With r2SCAN+D3(BJ)-ATM, we obtain for a tetragonal Sr₂Pt₂Pd₂P₃(1 0 0) slab (I4̄m2, #119) (4.2 Å film) a density of states within about 0.2 eV of the Fermi level of 0.547 states/eV per atom.
With r2SCAN, we obtain for a tetragonal Zr₄Cu₃(1 1 0) slab (I4/mmm, #139) (11.4 Å film) a density of states within about 0.2 eV of the Fermi level of 0.794 states/eV per atom.
Calculations on the (100) surface of CaTi2Ir2 (I4/mmm) (6.3 Å film) with TASK yield a density of states within about 0.2 eV of the Fermi level of 0.777 states/eV per atom.
Calculations on the (10-10) surface of hexagonal ZrO (P-62m) (7.6 Å film) with PBEsol yield a density of states within about 0.2 eV of the Fermi level of 0.591 states/eV per atom.
Calculations on the (110) surface of HfAlC2 (P4/mmm) (11.3 Å film) with r2SCAN+SOC yield a density of states within about 0.2 eV of the Fermi level of 0.570 states/eV per atom.
With r2SCAN+SOC, we obtain for the (110) surface of ScTe (P4/nmm) (8.4 Å film) a density of states within about 0.2 eV of the Fermi level of 0.491 states/eV per atom.
Calculations on an orthorhombic Mg₆Pd₅Sn(0 0 1) slab (Immm, #71) (13.3 Å film) with HISS (remark: doubtful) yield a density of states within about 0.2 eV of the Fermi level of 0.294 states/eV per atom.
With r2SCAN, we obtain for a tetragonal SrCo₂GeP(1 0 0) slab (I4mm, #107) (7.5 Å film) a density of states within about 0.2 eV of the Fermi level of 0.642 states/eV per atom.
Calculations on rhombohedral Ni₂AgSn₄ (R3̄m, #166) with BEEF-vdW yield a density of states within about 0.2 eV of the Fermi level of 0.388 states/eV per atom.
With r2SCAN, we obtain for a monoclinic Ag₂In₃(1 0 0) slab (C2/m, #12) (9.0 Å film) a density of states within about 0.2 eV of the Fermi level of 0.424 states/eV per atom.
With WC, we obtain for a tetragonal VMoTaO₆(1 0 0) slab (P4̄2₁m, #113) (9.5 Å film) a density of states within about 0.2 eV of the Fermi level of 0.383 states/eV per atom.
Calculations on the (100) surface of SrAg2GaS4 (I-42m) (16.8 Å film) with HSE06 (remark: doubtful: the cells may differ in a second way, such as a distortion that only some of them made, so their differences needn't come from the stated change) yield a density of states within about 0.2 eV of the Fermi level of 0.312 states/eV per atom.
Calculations on a trigonal Pt₂NiCu₉(0001) slab (P3̄m1, #164) (6.3 Å film) with r2SCAN yield a density of states within about 0.2 eV of the Fermi level of 0.479 states/eV per atom.
Calculations on the (10-10) surface of Zr3Rh2PdAl3 (P-62m) (18.5 Å film) with PBEsol yield a density of states within about 0.2 eV of the Fermi level of 0.678 states/eV per atom.
Calculations on Sr2MgZn (Fm-3m) with PBEsol yield a density of states within about 0.2 eV of the Fermi level of 0.737 states/eV per atom, a mean Fermi velocity of 4.525 10⁵ m/s, a shear modulus (Hill average) of 14.47 GPa, a Young's modulus (Hill average) of 35.96 GPa, an elastic constant C11 of 35.42 GPa and an elastic constant C12 of 17.16 GPa.
With rev-vdW-DF2, we obtain for a tetragonal YCuSb₂(1 0 0) slab (P4/nmm, #129) (8.5 Å film) a density of states within about 0.2 eV of the Fermi level of 0.478 states/eV per atom.